crystal  symmetry  functional  mean separation ⟨d⟩ between carbon and its 4 closest neighbors [Å]
Sn$_{2}$Si$_{6}$GeC$_{7}$  Imm2, No. 44  DFT (PBE)  2.025
CSi$_{3}$  C2/m, No. 12  DFT (PBE)  1.986
Si$_{2}$C  C222$_{1}$, No. 20  r2SCAN meta-GGA  1.942
GeCSi$_{8}$  P1, No. 1  DFT (PBE)  2.009